PrTb₃ intermetallic (#194); r²SCAN; density: 7.54 g/cm^3; DOS at the Fermi level: 1.20 per eV per atom
La5Pt2Al3 (Cmcm); r²SCAN; density: 7.11 g/cm^3; decomposition energy ΔEd (compound minus competing phases): 47 meV/atom; atomization energy per atom: 4.93 eV per atom; DOS at the Fermi level: 0.80 per eV per atom
MgAgAs-type HfNiSn; r²SCAN; density: 10.57 g/cm^3; decomposition energy ΔEd (compound minus competing phases): -197 meV/atom; atomization energy per atom: 5.45 eV per atom; vs experimental value: density 10.5 g/cm³ (AgAsMg type, powder, X-ray density)
Y4Co3Cu (Pmm2); r²SCAN; density: 5.87 g/cm^3; decomposition energy ΔEd (compound minus competing phases): 54 meV/atom; atomization energy per atom: 4.41 eV per atom; DOS at the Fermi level: 0.56 per eV per atom
CaSiTeO₆ (#149); r²SCAN; density: 4.55 g/cm^3; decomposition energy ΔEd (compound minus competing phases): 10 meV/atom; atomization energy per atom: 5.20 eV per atom
Al2CS (Pna21); r2SCAN+rVV10; density: 2.68 g/cm^3; decomposition energy ΔEd (compound minus competing phases): -35 meV/atom; atomization energy per atom: 5.30 eV per atom
AgSbTe2 (P4/mmm); r2SCAN+rVV10; density: 7.23 g/cm^3; decomposition energy ΔEd (compound minus competing phases): 70 meV/atom; atomization energy per atom: 2.76 eV per atom; DOS at the Fermi level: 0.35 per eV per atom; vs experimental value: AgSbTe2 (Fm-3m): density 7.12 g/cm³ (X-ray density)
Zn₂SiTe₄ (#121); r2SCAN+rVV10; density: 5.33 g/cm^3; decomposition energy ΔEd (compound minus competing phases): 13 meV/atom; atomization energy per atom: 2.93 eV per atom
ScHf3Zr2 (P-62m); r²SCAN; density: 9.21 g/cm^3; decomposition energy ΔEd (compound minus competing phases): 13 meV/atom; atomization energy per atom: 5.75 eV per atom; DOS at the Fermi level: 0.61 per eV per atom
PbBi₂O₅ (lead bismuth oxide) (#62); r2SCAN+rVV10; density: 9.30 g/cm^3; decomposition energy ΔEd (compound minus competing phases): 77 meV/atom; atomization energy per atom: 3.97 eV per atom
TiFeAs (titanium iron arsenide) (#62); r²SCAN; density: 7.00 g/cm^3; decomposition energy ΔEd (compound minus competing phases): 38 meV/atom; atomization energy per atom: 4.74 eV per atom; DOS at the Fermi level: 0.50 per eV per atom
Zr₃W₃N (zirconium tungsten nitride) (#227); r²SCAN; density: 11.74 g/cm^3; decomposition energy ΔEd (compound minus competing phases): 71 meV/atom; atomization energy per atom: 7.13 eV per atom; DOS at the Fermi level: 0.64 per eV per atom
Ga₂Se₅ (gallium selenide) (#87); r2SCAN+rVV10; density: 5.21 g/cm^3; decomposition energy ΔEd (compound minus competing phases): 39 meV/atom; atomization energy per atom: 3.25 eV per atom
Ag3AsSe4 (Pmn21); r2SCAN+rVV10; density: 6.03 g/cm^3; decomposition energy ΔEd (compound minus competing phases): 39 meV/atom; atomization energy per atom: 3.01 eV per atom
GaSn₂Bi intermetallic (#160); r2SCAN+rVV10; density: 6.43 g/cm^3; decomposition energy ΔEd (compound minus competing phases): 20 meV/atom; atomization energy per atom: 3.11 eV per atom; DOS at the Fermi level: 0.05 per eV per atom
In₂SnSe (indium tin selenide) (#122); r²SCAN; density: 5.35 g/cm^3; decomposition energy ΔEd (compound minus competing phases): 35 meV/atom; atomization energy per atom: 2.96 eV per atom; DOS at the Fermi level: 0.00 per eV per atom
A-type Pr₂O₃; r2SCAN+rVV10; density: 6.94 g/cm^3; decomposition energy ΔEd (compound minus competing phases): -450 meV/atom; vs experimental value: density 7.07 g/cm³ (hexagonal)
Ge₂MoO₅ (#14); r²SCAN; density: 3.93 g/cm^3; decomposition energy ΔEd (compound minus competing phases): 176 meV/atom; atomization energy per atom: 5.09 eV per atom
LaAuO₃ (lanthanum gold oxide) (#57); r²SCAN; density: 8.43 g/cm^3; decomposition energy ΔEd (compound minus competing phases): -58 meV/atom; atomization energy per atom: 5.27 eV per atom
Ga₅As₃Se₃ (#25); r²SCAN; density: 5.09 g/cm^3; decomposition energy ΔEd (compound minus competing phases): 5 meV/atom; atomization energy per atom: 3.32 eV per atom
Cs₂P₂S₆ (#71); r2SCAN+rVV10; density: 2.94 g/cm^3; decomposition energy ΔEd (compound minus competing phases): -66 meV/atom; atomization energy per atom: 3.56 eV per atom
Ba₂PdGa₇ intermetallic (#115); r²SCAN; density: 6.54 g/cm^3; decomposition energy ΔEd (compound minus competing phases): 22 meV/atom; atomization energy per atom: 3.35 eV per atom; DOS at the Fermi level: 0.47 per eV per atom
Sc2TiO5 (Cmc21); r2SCAN+rVV10; density: 3.65 g/cm^3; decomposition energy ΔEd (compound minus competing phases): 6 meV/atom; atomization energy per atom: 7.16 eV per atom
CsTe₂O₆ (#166); r²SCAN; density: 5.69 g/cm^3; decomposition energy ΔEd (compound minus competing phases): -99 meV/atom; atomization energy per atom: 3.77 eV per atom
AuGeTe (P213); r²SCAN; density: 9.35 g/cm^3; decomposition energy ΔEd (compound minus competing phases): 36 meV/atom; atomization energy per atom: 3.23 eV per atom; DOS at the Fermi level: 0.43 per eV per atom
MnNi7As2 (I4/mmm); r²SCAN; density: 8.26 g/cm^3; decomposition energy ΔEd (compound minus competing phases): 48 meV/atom; atomization energy per atom: 4.32 eV per atom; DOS at the Fermi level: 0.62 per eV per atom
ordered ZnTe₀.₂Se₀.₈ (#82); r²SCAN; density: 5.37 g/cm^3; decomposition energy ΔEd (compound minus competing phases): 11 meV/atom; atomization energy per atom: 2.76 eV per atom
lukkulaisvaaraite (Ag₂Pd₁₄Te₉); r²SCAN; density: 9.71 g/cm^3; atomization energy per atom: 3.67 eV per atom; DOS at the Fermi level: 0.37 per eV per atom; vs experimental value: density 9.993 g/cm³ (lukkulaisvaaraite, calculated from X-ray cell)
hexagonal La(OH)₃; r²SCAN; density: 4.42 g/cm^3; decomposition energy ΔEd (compound minus competing phases): -49 meV/atom; atomization energy per atom: 4.87 eV per atom; vs experimental value: density 4.45 g/cm³ (hexagonal)
Er₃Pd₈Sb₄ (erbium palladium antimonide) (#225); r²SCAN; density: 10.79 g/cm^3; decomposition energy ΔEd (compound minus competing phases): 38 meV/atom; DOS at the Fermi level: 0.56 per eV per atom
SrScIO₆ (#163); r²SCAN; density: 4.53 g/cm^3; decomposition energy ΔEd (compound minus competing phases): -46 meV/atom; atomization energy per atom: 4.77 eV per atom
NdAgAs₂ (neodymium silver arsenide) (#129); r²SCAN; density: 7.69 g/cm^3; decomposition energy ΔEd (compound minus competing phases): 12 meV/atom; DOS at the Fermi level: 0.21 per eV per atom